First-principles data

We ran PBEsol + transition-state theory with r²SCAN vibrations on HfAl (Cmcm) (0.2 at.% excess Hf) (remark: the same calculation in r2SCAN missed its lab check on diffusion in compounds; a lower path may exist) and found that its Arrhenius activation energy at 300 °C of the net-transport (not tracer) diffusivity of Hf (along b) is 3.50 eV, its log10 of the net-transport (not tracer) diffusivity of Hf in cm²/s at 100 °C (along b) is -51.0, its log10 of the net-transport (not tracer) diffusivity of Hf in cm²/s at 300 °C (along b) is -34.5 and its log10 of the net-transport (not tracer) diffusivity of Hf in cm²/s at 400 °C (along b) is -30.0.